Computed values

According to DFT-PBEsol, monoclinic lanthanum ditelluride (LaTe2) (C2/m, No. 12) (remark: without LO-TO splitting) has a highest Γ-point phonon frequency of 150 cm⁻¹.
According to DFT-HSE06, rhombohedral NiNaCl3 (R-3, No. 148) (remark: without LO-TO splitting) has a highest Γ-point phonon frequency of 264 cm⁻¹.
According to DFT-PBEsol, CsLi2F3 (I4/mmm) has a volume per atom of 13.3 Å^3/atom.
According to DFT-HSE06, cubic AlZn3 (Pm-3m, No. 221) has a formation energy per atom of 0.05 eV per atom.
According to DFT-r2SCAN, FeB-type HfSi (Pnma) (+2.25% shear strain between [010] and [100]) (remark: without LO-TO splitting) has a highest Γ-point phonon frequency of 412 cm⁻¹.
At the DFT-PBEsol level, monoclinic Zn4MgSe3Te2 (Cm, No. 8) ((001) biaxial strain, ε = -2%) (remark: doubtful) shows a direction-averaged optical dielectric constant of 7.462 and an orientationally averaged refractive index in the long-wavelength limit of 2.732.
According to PBE0, rhombohedral Hg3PbSeTe3 (R3m, No. 160) has a calculated VBM–CBM gap of 0.76 eV.
At the HISS level, cubic AlNiRuMo (F-43m, No. 216) (with the lattice vectors of TiRuNiAl) (remark: doubtful) shows a frequency of the lowest Γ-point optical mode (negative values denote imaginary frequencies) of 166.8 cm⁻¹.